Relaxed structures from a DFT study of these cases:
- a 2-atom Mn cluster on bare GaAs(110)
- a single Mn adatom on bare GaAs(110)
- a 3-atom Mn cluster on bare GaAs(110)
- a 4-atom Mn cluster on bare GaAs(110)
- a 5-atom Mn cluster on bare GaAs(110)
- a 6-atom Mn cluster on bare GaAs(110)

They can include metastable forms and reference structures, such as a clean host or a free molecule. Learned potentials proposed many of the starting structures, and made any amorphous part.

A slab (As30Ga30Mn4, net moment 18 μB), relaxed in rev-vdW-DF2 with the first 24 atoms held:
64
Lattice="11.9803 0 0 0 11.2952 0 0 0 27" pbc="T T F"
As 1.997 1.584 2
As 5.99 1.584 2
As 9.984 1.584 2
As 1.997 7.231 2
As 5.99 7.231 2
As 9.984 7.231 2
Ga 0 0.396 2.671
Ga 3.993 0.396 2.671
Ga 7.987 0.396 2.671
Ga 0 6.044 2.671
Ga 3.993 6.044 2.671
Ga 7.987 6.044 2.671
Ga 1.997 2.787 4.159
Ga 5.99 2.787 4.159
Ga 9.984 2.787 4.159
As 0 4.21 4.238
As 3.993 4.21 4.238
As 7.987 4.21 4.238
Ga 1.997 8.434 4.159
Ga 5.99 8.434 4.159
Ga 9.984 8.434 4.159
As 0 9.858 4.238
As 3.993 9.858 4.238
As 7.987 9.858 4.238
As 5.991 7.017 6.201
Ga 3.967 0.023 6.254
Ga 8.014 0.024 6.254
As 5.99 1.449 6.314
As 1.964 1.456 6.291
As 10.017 1.456 6.29
Ga 3.945 5.634 6.266
Ga 8.036 5.634 6.266
As 1.962 7.087 6.277
As 10.019 7.087 6.278
Ga 0 11.257 6.29
Ga 0 5.553 6.357
As 3.919 4.159 8.247
As 8.061 4.159 8.247
Ga 5.99 8.406 8.218
As 3.952 9.922 8.31
As 8.028 9.924 8.311
Ga 1.852 2.786 8.414
Ga 5.99 2.838 8.427
Ga 10.129 2.786 8.414
Ga 1.958 8.368 8.424
Ga 10.022 8.369 8.424
As 0 9.9 8.382
As 0 4.414 8.527
Mn 5.989 11.223 9.027
Ga 3.795 5.933 9.893
Ga 8.185 5.932 9.893
Ga 0 0.432 10.054
As 5.99 6.935 10.371
Ga 3.79 0.152 10.706
Ga 8.19 0.151 10.704
As 1.948 1.732 10.675
As 10.032 1.731 10.674
As 5.991 1.858 10.694
As 2.208 7.502 10.73
As 9.771 7.502 10.73
Mn 4.47 8.946 10.866
Mn 7.51 8.946 10.867
Ga 0 5.598 11.109
Mn 5.99 10.889 11.836

A slab (As30Ga30Mn5, net moment 3 μB), relaxed in r2SCAN+rVV10 with the first 24 atoms held:
65
Lattice="11.9803 0 0 0 11.2952 0 0 0 27" pbc="T T F"
As 1.997 1.584 2
As 5.99 1.584 2
As 9.984 1.584 2
As 1.997 7.231 2
As 5.99 7.231 2
As 9.984 7.231 2
Ga 0 0.396 2.671
Ga 3.993 0.396 2.671
Ga 7.987 0.396 2.671
Ga 0 6.044 2.671
Ga 3.993 6.044 2.671
Ga 7.987 6.044 2.671
Ga 1.997 2.787 4.159
Ga 5.99 2.787 4.159
Ga 9.984 2.787 4.159
As 0 4.21 4.238
As 3.993 4.21 4.238
As 7.987 4.21 4.238
Ga 1.997 8.434 4.159
Ga 5.99 8.434 4.159
Ga 9.984 8.434 4.159
As 0 9.858 4.238
As 3.993 9.858 4.238
As 7.987 9.858 4.238
Ga 0.061 0.033 6.205
Ga 7.936 0.031 6.208
As 9.989 1.371 6.181
As 5.956 1.456 6.25
Ga 3.997 5.634 6.245
As 9.988 7.041 6.188
As 2.004 7.062 6.219
As 5.99 7.061 6.218
As 2.042 1.459 6.253
Ga 0.015 5.628 6.251
Ga 7.98 5.626 6.253
Ga 3.998 11.25 6.285
Ga 9.986 8.608 8.045
Ga 9.985 2.736 8.183
As 8.027 4.223 8.24
As 11.939 4.229 8.239
As 0.038 9.965 8.227
As 7.953 9.959 8.228
Ga 1.954 2.804 8.341
Ga 6.035 2.802 8.335
As 3.994 4.245 8.271
Ga 1.954 8.402 8.27
Ga 6.037 8.404 8.267
As 3.994 9.831 8.339
Ga 3.991 0.457 9.875
Ga 3.994 6.056 9.885
As 9.979 1.433 10.316
As 9.983 7.498 10.277
Ga 0.227 0.072 10.411
Ga 7.744 0.067 10.419
Ga 8.057 5.467 10.408
Ga 11.907 5.457 10.414
As 6.121 7.094 10.448
As 2.024 1.681 10.515
As 5.956 1.69 10.509
As 1.862 7.079 10.451
Mn 0.075 8.868 10.805
Mn 7.923 8.873 10.816
Mn 9.974 3.777 11.161
Mn 9.985 10.399 11.537
Mn 9.992 6.092 12.319

A slab (As30Ga30Mn5, net moment 5 μB), relaxed in r2SCAN+rVV10 with the first 24 atoms held:
65
Lattice="11.9803 0 0 0 11.2952 0 0 0 27" pbc="T T F"
As 1.997 1.584 2
As 5.99 1.584 2
As 9.984 1.584 2
As 1.997 7.231 2
As 5.99 7.231 2
As 9.984 7.231 2
Ga 0 0.396 2.671
Ga 3.993 0.396 2.671
Ga 7.987 0.396 2.671
Ga 0 6.044 2.671
Ga 3.993 6.044 2.671
Ga 7.987 6.044 2.671
Ga 1.997 2.787 4.159
Ga 5.99 2.787 4.159
Ga 9.984 2.787 4.159
As 0 4.21 4.238
As 3.993 4.21 4.238
As 7.987 4.21 4.238
Ga 1.997 8.434 4.159
Ga 5.99 8.434 4.159
Ga 9.984 8.434 4.159
As 0 9.858 4.238
As 3.993 9.858 4.238
As 7.987 9.858 4.238
As 1.999 1.394 6.221
As 5.997 1.382 6.158
As 10.002 1.409 6.221
Ga 3.93 5.706 6.192
Ga 8.052 5.687 6.202
As 5.996 7.031 6.187
Ga 0.005 5.608 6.278
As 1.953 7.123 6.261
As 10.03 7.11 6.25
Ga 0.001 11.254 6.271
Ga 3.988 11.258 6.269
Ga 8.017 11.271 6.257
Ga 6.004 2.996 7.954
As 3.944 4.307 8.196
As 8.024 4.319 8.187
Ga 6.004 8.403 8.19
Ga 2.022 2.732 8.268
Ga 9.919 2.766 8.258
As 11.976 4.161 8.308
As 4.035 9.873 8.28
As 7.969 9.874 8.261
As 11.966 9.857 8.319
Ga 2.049 8.435 8.381
Ga 9.932 8.39 8.382
Ga 11.925 0.393 9.92
Ga 0.007 6.035 9.873
As 5.947 1.772 10.044
Ga 8.145 5.559 10.342
Ga 3.906 5.771 10.314
As 6.034 7.139 10.341
As 9.825 1.504 10.419
Ga 7.923 11.145 10.415
Ga 4.092 11.191 10.417
As 2.087 1.432 10.455
As 1.987 7.243 10.534
As 9.972 7.172 10.533
Mn 3.93 3.155 10.745
Mn 5.974 9.513 11.257
Mn 6.026 4.739 11.533
Mn 7.899 2.843 11.632
Mn 6.13 0.765 12.307

A slab (As30Ga30Mn5, net moment 5 μB), relaxed in r2SCAN+rVV10 with the first 24 atoms held:
65
Lattice="11.9803 0 0 0 11.2952 0 0 0 27" pbc="T T F"
As 1.997 1.584 2
As 5.99 1.584 2
As 9.984 1.584 2
As 1.997 7.231 2
As 5.99 7.231 2
As 9.984 7.231 2
Ga 0 0.396 2.671
Ga 3.993 0.396 2.671
Ga 7.987 0.396 2.671
Ga 0 6.044 2.671
Ga 3.993 6.044 2.671
Ga 7.987 6.044 2.671
Ga 1.997 2.787 4.159
Ga 5.99 2.787 4.159
Ga 9.984 2.787 4.159
As 0 4.21 4.238
As 3.993 4.21 4.238
As 7.987 4.21 4.238
Ga 1.997 8.434 4.159
Ga 5.99 8.434 4.159
Ga 9.984 8.434 4.159
As 0 9.858 4.238
As 3.993 9.858 4.238
As 7.987 9.858 4.238
Ga 4.051 0.088 6.166
As 1.976 1.385 6.176
As 9.969 1.462 6.249
Ga 4.011 5.636 6.243
As 1.987 7.016 6.154
As 6.014 7.039 6.208
As 9.98 7.07 6.248
Ga 11.918 11.293 6.234
As 6.043 1.47 6.26
Ga 8.015 5.601 6.268
Ga 11.949 5.608 6.276
Ga 8.007 11.264 6.279
Ga 1.938 8.621 7.951
Ga 1.987 2.732 8.19
As 3.955 4.219 8.221
Ga 5.985 8.466 8.177
As 4.001 9.959 8.152
As 0.022 4.239 8.314
As 7.991 4.158 8.276
Ga 10.059 8.398 8.332
As 8.013 9.838 8.316
As 11.931 9.976 8.257
Ga 10.047 2.727 8.392
Ga 5.931 2.755 8.392
Ga 8.18 5.98 9.835
Ga 7.949 0.409 9.907
As 1.976 7.478 10.116
As 1.917 1.43 10.278
Ga 3.847 5.504 10.319
As 5.949 6.994 10.332
Ga 3.98 0.083 10.385
Ga 11.979 5.653 10.421
As 5.932 1.566 10.542
As 9.964 1.555 10.547
Mn 4.177 8.832 10.461
Ga 11.817 11.235 10.492
As 10.067 7.244 10.551
Mn 1.866 3.792 11.017
Mn 1.73 9.76 11.301
Mn 1.971 6.172 12.247
Mn 4.417 7.126 12.446

A slab (As30Ga30Mn5, net moment 5 μB), relaxed in r2SCAN+rVV10 with the first 24 atoms held:
65
Lattice="11.9803 0 0 0 11.2952 0 0 0 27" pbc="T T F"
As 1.997 1.584 2
As 5.99 1.584 2
As 9.984 1.584 2
As 1.997 7.231 2
As 5.99 7.231 2
As 9.984 7.231 2
Ga 0 0.396 2.671
Ga 3.993 0.396 2.671
Ga 7.987 0.396 2.671
Ga 0 6.044 2.671
Ga 3.993 6.044 2.671
Ga 7.987 6.044 2.671
Ga 1.997 2.787 4.159
Ga 5.99 2.787 4.159
Ga 9.984 2.787 4.159
As 0 4.21 4.238
As 3.993 4.21 4.238
As 7.987 4.21 4.238
Ga 1.997 8.434 4.159
Ga 5.99 8.434 4.159
Ga 9.984 8.434 4.159
As 0 9.858 4.238
As 3.993 9.858 4.238
As 7.987 9.858 4.238
Ga 11.934 0.031 6.209
Ga 4.07 0.057 6.19
As 2.005 1.383 6.183
As 9.952 1.451 6.242
As 1.989 7.03 6.176
As 5.989 7.035 6.217
As 9.966 7.059 6.217
As 6.036 1.486 6.264
Ga 3.991 5.608 6.271
Ga 7.99 5.606 6.265
Ga 11.95 5.625 6.25
Ga 7.985 11.263 6.277
Ga 1.995 8.625 7.997
Ga 1.989 2.733 8.201
As 0.012 4.203 8.232
Ga 5.975 8.387 8.248
Ga 10.056 8.441 8.232
As 4.043 9.969 8.197
As 11.957 9.971 8.2
As 8.001 4.185 8.295
As 3.928 4.256 8.306
As 7.992 9.822 8.309
Ga 10.033 2.716 8.373
Ga 5.916 2.801 8.388
Ga 7.96 0.4 9.886
Ga 8.064 5.998 9.885
As 2.109 7.649 10.239
As 1.91 1.446 10.327
Ga 4.05 0.144 10.376
Ga 0.063 5.497 10.357
As 5.949 7.036 10.447
As 10.141 7.137 10.367
Ga 11.791 11.163 10.409
As 9.987 1.525 10.535
As 5.983 1.614 10.537
Ga 3.878 5.595 10.468
Mn 4.32 8.886 10.699
Mn 2.013 3.827 11.146
Mn 1.952 10.091 11.334
Mn 11.907 8.434 11.764
Mn 1.736 6.303 12.315

A slab (As30Ga30Mn5, net moment 5 μB), relaxed in r2SCAN+rVV10 with the first 24 atoms held:
65
Lattice="11.9803 0 0 0 11.2952 0 0 0 27" pbc="T T F"
As 1.997 1.584 2
As 5.99 1.584 2
As 9.984 1.584 2
As 1.997 7.231 2
As 5.99 7.231 2
As 9.984 7.231 2
Ga 0 0.396 2.671
Ga 3.993 0.396 2.671
Ga 7.987 0.396 2.671
Ga 0 6.044 2.671
Ga 3.993 6.044 2.671
Ga 7.987 6.044 2.671
Ga 1.997 2.787 4.159
Ga 5.99 2.787 4.159
Ga 9.984 2.787 4.159
As 0 4.21 4.238
As 3.993 4.21 4.238
As 7.987 4.21 4.238
Ga 1.997 8.434 4.159
Ga 5.99 8.434 4.159
Ga 9.984 8.434 4.159
As 0 9.858 4.238
As 3.993 9.858 4.238
As 7.987 9.858 4.238
As 5.998 6.939 6.079
Ga 8.034 0.05 6.202
Ga 3.941 0.059 6.198
As 5.993 1.403 6.19
As 1.992 7.052 6.236
As 9.994 7.059 6.236
As 1.957 1.477 6.258
As 10.019 1.47 6.261
Ga 3.956 5.585 6.274
Ga 8.039 5.58 6.283
Ga 11.978 5.609 6.278
Ga 0.002 11.265 6.284
Ga 5.993 8.579 7.782
As 3.987 9.972 8.185
As 8.002 9.971 8.186
Ga 5.996 2.676 8.264
As 4.047 4.218 8.299
As 7.942 4.226 8.329
As 11.968 4.215 8.331
Ga 2.064 8.408 8.283
Ga 9.918 8.42 8.281
As 0.008 9.824 8.315
Ga 2.053 2.782 8.383
Ga 9.92 2.752 8.399
Ga 0.019 0.4 9.888
Ga 11.916 6.054 9.929
As 5.939 7.546 10.004
Mn 6.053 10.143 10.062
As 6.018 1.38 10.414
Ga 4.073 5.572 10.431
As 2.09 7.107 10.446
As 1.984 1.613 10.541
Ga 7.917 5.62 10.456
As 9.846 7.213 10.468
Ga 3.755 11.253 10.549
As 10.006 1.556 10.559
Ga 8.322 11.093 10.624
Mn 5.998 3.822 11.042
Mn 3.937 8.722 11.188
Mn 7.833 8.559 11.675
Mn 6.044 6.414 12.225

A slab (As30Ga30Mn5, net moment 5 μB), relaxed in r2SCAN+rVV10 with the first 24 atoms held:
65
Lattice="11.9803 0 0 0 11.2952 0 0 0 27" pbc="T T F"
As 1.997 1.584 2
As 5.99 1.584 2
As 9.984 1.584 2
As 1.997 7.231 2
As 5.99 7.231 2
As 9.984 7.231 2
Ga 0 0.396 2.671
Ga 3.993 0.396 2.671
Ga 7.987 0.396 2.671
Ga 0 6.044 2.671
Ga 3.993 6.044 2.671
Ga 7.987 6.044 2.671
Ga 1.997 2.787 4.159
Ga 5.99 2.787 4.159
Ga 9.984 2.787 4.159
As 0 4.21 4.238
As 3.993 4.21 4.238
As 7.987 4.21 4.238
Ga 1.997 8.434 4.159
Ga 5.99 8.434 4.159
Ga 9.984 8.434 4.159
As 0 9.858 4.238
As 3.993 9.858 4.238
As 7.987 9.858 4.238
Ga 4.045 0.091 6.165
As 1.968 1.386 6.176
Ga 4.003 5.635 6.245
As 1.979 7.016 6.154
As 6.007 7.036 6.208
As 9.972 7.072 6.249
Ga 11.911 11.294 6.234
As 6.037 1.469 6.259
As 9.961 1.463 6.252
Ga 8.009 5.599 6.268
Ga 11.941 5.611 6.275
Ga 8.001 11.264 6.279
Ga 1.933 8.62 7.952
As 4.002 9.952 8.144
Ga 1.982 2.734 8.19
As 3.956 4.211 8.217
Ga 5.989 8.46 8.177
As 0.022 4.247 8.316
As 7.994 4.158 8.278
Ga 10.058 8.397 8.334
As 8.014 9.838 8.316
As 11.928 9.983 8.261
Ga 10.047 2.727 8.396
Ga 5.932 2.755 8.391
Ga 8.178 5.98 9.839
Ga 7.952 0.408 9.907
As 1.99 7.482 10.117
As 1.918 1.435 10.282
Ga 3.851 5.507 10.313
As 5.947 6.995 10.335
Ga 3.981 0.089 10.379
Ga 11.978 5.651 10.428
Mn 4.183 8.844 10.44
As 5.934 1.568 10.541
Ga 11.826 11.232 10.498
As 9.969 1.547 10.551
As 10.068 7.242 10.553
Mn 1.882 3.8 11.009
Mn 1.741 9.753 11.298
Mn 1.955 6.175 12.247
Mn 4.382 7.162 12.428

A slab (As30Ga30Mn5, net moment 13 μB), relaxed in r2SCAN+rVV10 with the first 24 atoms held:
65
Lattice="11.9803 0 0 0 11.2952 0 0 0 27" pbc="T T F"
As 1.997 1.584 2
As 5.99 1.584 2
As 9.984 1.584 2
As 1.997 7.231 2
As 5.99 7.231 2
As 9.984 7.231 2
Ga 0 0.396 2.671
Ga 3.993 0.396 2.671
Ga 7.987 0.396 2.671
Ga 0 6.044 2.671
Ga 3.993 6.044 2.671
Ga 7.987 6.044 2.671
Ga 1.997 2.787 4.159
Ga 5.99 2.787 4.159
Ga 9.984 2.787 4.159
As 0 4.21 4.238
As 3.993 4.21 4.238
As 7.987 4.21 4.238
Ga 1.997 8.434 4.159
Ga 5.99 8.434 4.159
Ga 9.984 8.434 4.159
As 0 9.858 4.238
As 3.993 9.858 4.238
As 7.987 9.858 4.238
Ga 0.007 0.003 6.219
Ga 3.995 0.013 6.2
As 5.998 1.42 6.218
As 9.985 1.43 6.228
Ga 4.006 5.683 6.205
Ga 7.977 5.667 6.207
As 5.992 7.099 6.224
As 9.984 7.091 6.24
Ga 7.992 11.284 6.213
As 1.999 1.482 6.262
Ga 11.95 5.63 6.26
As 1.98 7.064 6.254
As 4.192 4.244 8.174
As 7.991 9.822 8.207
As 3.995 9.865 8.193
Ga 2.064 2.93 8.328
As 11.893 4.204 8.305
Ga 2.021 8.434 8.312
Ga 5.967 8.41 8.308
Ga 10.055 8.481 8.282
As 0.063 9.911 8.252
As 7.931 4.603 8.395
Ga 5.91 2.184 8.598
Ga 10.035 2.228 8.606
Ga 4.058 0.628 9.438
Ga 11.912 0.774 9.425
Ga 7.945 0.499 9.571
Mn 7.986 2.749 9.935
Mn 5.993 4.632 9.946
Ga 0.136 6.106 9.879
Mn 9.868 4.715 9.976
Ga 3.826 5.775 10.305
Ga 7.945 6.321 10.311
As 2.03 1.536 10.466
As 2.026 7.349 10.545
As 5.795 7.39 10.518
As 10.134 7.429 10.514
Mn 3.95 3.143 10.704
As 6.216 2.735 11.644
As 9.804 2.881 11.606
Mn 7.938 4.311 12.05

A slab (As30Ga30Mn5, net moment 5 μB), relaxed in rev-vdW-DF2 with the first 24 atoms held:
65
Lattice="11.9803 0 0 0 11.2952 0 0 0 27" pbc="T T F"
As 1.997 1.584 2
As 5.99 1.584 2
As 9.984 1.584 2
As 1.997 7.231 2
As 5.99 7.231 2
As 9.984 7.231 2
Ga 0 0.396 2.671
Ga 3.993 0.396 2.671
Ga 7.987 0.396 2.671
Ga 0 6.044 2.671
Ga 3.993 6.044 2.671
Ga 7.987 6.044 2.671
Ga 1.997 2.787 4.159
Ga 5.99 2.787 4.159
Ga 9.984 2.787 4.159
As 0 4.21 4.238
As 3.993 4.21 4.238
As 7.987 4.21 4.238
Ga 1.997 8.434 4.159
Ga 5.99 8.434 4.159
Ga 9.984 8.434 4.159
As 0 9.858 4.238
As 3.993 9.858 4.238
As 7.987 9.858 4.238
Ga 4.072 0.059 6.222
As 2.003 1.404 6.241
As 1.986 7.024 6.198
Ga 11.935 0.024 6.252
As 6.042 1.5 6.307
As 9.95 1.461 6.284
Ga 3.997 5.59 6.318
Ga 7.988 5.599 6.308
Ga 11.937 5.609 6.298
As 5.985 7.049 6.27
As 9.963 7.077 6.268
Ga 7.984 11.249 6.325
Ga 1.994 8.65 8.011
Ga 1.993 2.696 8.346
As 0.016 4.212 8.333
Ga 10.07 8.438 8.336
As 4.047 10.004 8.293
As 11.962 10.013 8.309
As 8.002 4.17 8.359
As 3.925 4.265 8.404
Ga 5.974 8.371 8.358
As 7.991 9.837 8.404
Ga 10.043 2.687 8.469
Ga 5.901 2.78 8.48
Ga 7.942 0.405 10.045
Ga 8.057 5.981 9.996
As 2.117 7.691 10.312
As 1.878 1.464 10.544
Ga 11.967 5.497 10.507
As 10.113 7.205 10.547
Ga 4.057 0.14 10.612
Ga 3.935 5.536 10.644
As 5.955 7.074 10.643
Ga 11.728 11.108 10.636
As 9.98 1.563 10.7
As 5.971 1.677 10.702
Mn 4.296 8.899 10.677
Mn 1.941 3.891 11.184
Mn 1.93 10.018 11.259
Mn 0.057 8.355 11.81
Mn 1.784 6.303 12.276

A slab (As30Ga30Mn5, net moment 3 μB), relaxed in PBEsol with the first 24 atoms held:
65
Lattice="11.9803 0 0 0 11.2952 0 0 0 27" pbc="T T F"
As 1.997 1.584 2
As 5.99 1.584 2
As 9.984 1.584 2
As 1.997 7.231 2
As 5.99 7.231 2
As 9.984 7.231 2
Ga 0 0.396 2.671
Ga 3.993 0.396 2.671
Ga 7.987 0.396 2.671
Ga 0 6.044 2.671
Ga 3.993 6.044 2.671
Ga 7.987 6.044 2.671
Ga 1.997 2.787 4.159
Ga 5.99 2.787 4.159
Ga 9.984 2.787 4.159
As 0 4.21 4.238
As 3.993 4.21 4.238
As 7.987 4.21 4.238
Ga 1.997 8.434 4.159
Ga 5.99 8.434 4.159
Ga 9.984 8.434 4.159
As 0 9.858 4.238
As 3.993 9.858 4.238
As 7.987 9.858 4.238
As 1.965 1.356 6.144
Ga 4.043 0.068 6.163
As 6.042 1.448 6.243
As 1.989 7.011 6.216
Ga 11.909 11.288 6.216
As 9.961 1.465 6.251
Ga 4.023 5.641 6.258
Ga 8.007 5.646 6.253
Ga 11.961 5.611 6.268
As 6.002 7.094 6.25
As 9.994 7.093 6.255
Ga 8.005 11.266 6.263
As 3.81 9.949 8.126
Ga 2.017 2.65 8.156
As 3.989 4.152 8.202
As 7.99 4.186 8.243
Ga 1.873 8.359 8.248
As 11.96 9.948 8.226
As 0.038 4.243 8.31
Ga 10.011 8.43 8.348
Ga 5.936 8.507 8.273
As 7.99 9.88 8.307
Ga 5.972 2.726 8.358
Ga 10.046 2.77 8.365
Ga 8.114 6.064 9.755
Ga 8.048 0.463 9.869
Mn 2.109 10.517 10.069
Ga 11.911 0.23 10.226
Mn 4.173 8.761 10.23
As 2.218 1.553 10.418
Mn 1.789 3.969 10.354
Ga 3.942 5.345 10.353
Ga 11.925 5.778 10.393
As 5.898 7.005 10.401
As 10.001 7.293 10.542
Ga 4.493 11.213 10.524
As 6.117 1.715 10.576
As 10.017 1.659 10.575
As 1.857 8.249 10.817
Mn 2.04 6.091 11.644
Mn 4.114 7.247 12.11

A slab (As30Ga30Mn5, net moment 5 μB), relaxed in rev-vdW-DF2 with the first 24 atoms held:
65
Lattice="11.9803 0 0 0 11.2952 0 0 0 27" pbc="T T F"
As 1.997 1.584 2
As 5.99 1.584 2
As 9.984 1.584 2
As 1.997 7.231 2
As 5.99 7.231 2
As 9.984 7.231 2
Ga 0 0.396 2.671
Ga 3.993 0.396 2.671
Ga 7.987 0.396 2.671
Ga 0 6.044 2.671
Ga 3.993 6.044 2.671
Ga 7.987 6.044 2.671
Ga 1.997 2.787 4.159
Ga 5.99 2.787 4.159
Ga 9.984 2.787 4.159
As 0 4.21 4.238
As 3.993 4.21 4.238
As 7.987 4.21 4.238
Ga 1.997 8.434 4.159
Ga 5.99 8.434 4.159
Ga 9.984 8.434 4.159
As 0 9.858 4.238
As 3.993 9.858 4.238
As 7.987 9.858 4.238
Ga 4.039 0.107 6.184
As 1.959 1.413 6.237
As 1.984 7.007 6.179
As 6.049 1.481 6.305
As 9.957 1.475 6.294
Ga 4.024 5.623 6.288
Ga 8.013 5.589 6.317
Ga 11.935 5.589 6.323
As 6.016 7.059 6.263
As 9.978 7.086 6.296
Ga 8.004 11.245 6.328
Ga 11.907 11.285 6.276
Ga 1.914 8.63 7.98
As 3.988 9.989 8.215
Ga 1.99 2.711 8.333
As 3.97 4.222 8.308
Ga 5.977 8.463 8.287
As 8.002 4.148 8.357
As 0.026 4.248 8.409
Ga 10.075 8.387 8.43
As 8.02 9.847 8.411
As 11.931 10.023 8.366
Ga 5.934 2.728 8.492
Ga 10.067 2.693 8.497
Ga 8.178 5.979 9.957
Ga 7.975 0.408 10.064
As 1.931 7.533 10.223
Mn 4.095 8.807 10.406
As 1.949 1.484 10.51
Ga 3.923 5.462 10.48
As 5.952 7.063 10.532
Ga 4.018 0.055 10.554
Ga 11.929 5.589 10.598
As 5.948 1.601 10.707
As 10.007 1.569 10.717
As 10.067 7.275 10.706
Ga 11.867 11.193 10.711
Mn 1.924 3.891 11.097
Mn 1.871 9.742 11.402
Mn 2.011 6.18 12.241
Mn 4.225 7.409 12.372

A slab (As30Ga30Mn6, net moment 8 μB), relaxed in r2SCAN+rVV10 with the first 24 atoms held:
66
Lattice="11.9803 0 0 0 11.2952 0 0 0 27" pbc="T T F"
As 1.997 1.584 2
As 5.99 1.584 2
As 9.984 1.584 2
As 1.997 7.231 2
As 5.99 7.231 2
As 9.984 7.231 2
Ga 0 0.396 2.671
Ga 3.993 0.396 2.671
Ga 7.987 0.396 2.671
Ga 0 6.044 2.671
Ga 3.993 6.044 2.671
Ga 7.987 6.044 2.671
Ga 1.997 2.787 4.159
Ga 5.99 2.787 4.159
Ga 9.984 2.787 4.159
As 0 4.21 4.238
As 3.993 4.21 4.238
As 7.987 4.21 4.238
Ga 1.997 8.434 4.159
Ga 5.99 8.434 4.159
Ga 9.984 8.434 4.159
As 0 9.858 4.238
As 3.993 9.858 4.238
As 7.987 9.858 4.238
Ga 4.034 0.003 6.235
Ga 11.958 0.021 6.222
As 2.012 1.392 6.2
As 6.023 1.432 6.229
As 9.959 1.435 6.229
Ga 11.967 5.645 6.237
Ga 4.02 5.656 6.224
As 2.002 7.039 6.165
As 6.022 7.075 6.244
As 9.964 7.071 6.238
Ga 7.991 5.608 6.273
Ga 7.992 11.265 6.269
Ga 2.003 8.534 8.067
Ga 1.994 2.764 8.217
As 0.007 4.226 8.232
As 3.99 4.24 8.228
As 4.006 9.915 8.217
As 11.977 9.931 8.211
Ga 5.954 2.766 8.296
Ga 10.028 2.777 8.293
As 7.986 4.233 8.34
Ga 5.96 8.46 8.281
Ga 10.02 8.467 8.264
As 7.987 9.925 8.347
Ga 7.941 6.109 9.933
Ga 7.979 0.528 9.962
As 1.926 7.101 10.063
As 1.968 1.319 10.347
Ga 4.189 5.574 10.379
Ga 11.824 5.562 10.383
As 10.043 7.26 10.442
As 5.84 1.593 10.495
As 10.094 1.647 10.51
As 5.909 7.325 10.496
Ga 4.227 10.98 10.461
Ga 11.736 11.099 10.452
Mn 3.564 3.173 10.875
Mn 0.448 3.2 10.956
Mn 0.208 8.669 11.09
Mn 2.124 10.383 11.731
Mn 3.497 8.152 11.817
Mn 2.068 5.366 11.978

A slab (As30Ga30Mn6), relaxed in r2SCAN+rVV10 with the first 24 atoms held:
66
Lattice="11.9803 0 0 0 11.2952 0 0 0 27" pbc="T T F"
As 1.997 1.584 2
As 5.99 1.584 2
As 9.984 1.584 2
As 1.997 7.231 2
As 5.99 7.231 2
As 9.984 7.231 2
Ga 0 0.396 2.671
Ga 3.993 0.396 2.671
Ga 7.987 0.396 2.671
Ga 0 6.044 2.671
Ga 3.993 6.044 2.671
Ga 7.987 6.044 2.671
Ga 1.997 2.787 4.159
Ga 5.99 2.787 4.159
Ga 9.984 2.787 4.159
As 0 4.21 4.238
As 3.993 4.21 4.238
As 7.987 4.21 4.238
Ga 1.997 8.434 4.159
Ga 5.99 8.434 4.159
Ga 9.984 8.434 4.159
As 0 9.858 4.238
As 3.993 9.858 4.238
As 7.987 9.858 4.238
Ga 4.025 0.017 6.226
Ga 11.956 0.036 6.2
As 2.005 1.409 6.206
As 9.952 1.44 6.22
Ga 0.001 5.65 6.23
As 2.022 7.035 6.188
As 6.001 7.065 6.232
As 9.968 7.051 6.222
As 6.013 1.457 6.253
Ga 4.019 5.606 6.269
Ga 7.982 5.614 6.266
Ga 7.973 11.276 6.26
Ga 2.003 8.543 8.085
As 11.977 9.914 8.137
As 0.035 4.2 8.223
Ga 5.933 8.464 8.25
Ga 10.037 8.455 8.224
As 3.992 9.96 8.237
Ga 2.042 2.706 8.28
Ga 10.015 2.775 8.287
As 3.975 4.225 8.288
As 7.985 4.237 8.332
As 7.995 9.867 8.299
Ga 5.946 2.769 8.365
Ga 7.915 0.434 9.891
Ga 7.987 6.084 9.939
As 1.922 7.3 10.207
Ga 11.926 5.639 10.288
Ga 11.915 11.108 10.292
As 1.956 1.413 10.424
As 10.071 1.474 10.412
Ga 4.026 5.513 10.409
As 5.878 7.176 10.397
As 10.071 7.237 10.398
Ga 4.171 11.203 10.43
As 5.95 1.613 10.548
Mn 0.107 3.063 10.85
Mn 4.121 8.729 11.457
Mn 11.903 8.747 11.508
Mn 2 5.077 11.844
Mn 2.031 10.313 11.774
Mn 2.026 7.684 12.784
